| Compound | Symmetry | Theory | Remark | Result |
|---|---|---|---|---|
| Hf4O | Pm-3m | DFT-r2SCAN | without LO-TO splitting | top zone-centre optical mode 442 1/cm |
| Cd2Pt6Rh3Zn | C2/m | DFT-PBEsol | - | E_f -0.2 eV/atom |